DFT results

RPBE//r2SCAN+rVV10 run on pristine cubic TaN(100), distorted, inhibitor layer of aniline (bound by aniline → C6H6N* + ½ H2), 1.54 nm² cell (remark: r2SCAN+rVV10 missed its lab check on layers' densities and losses; its electronic state is in doubt) finished: areal density at saturation (limit: no sites left, or further molecules bound more than 1.3 eV less strongly than the first) = 3.9 molecules per nm²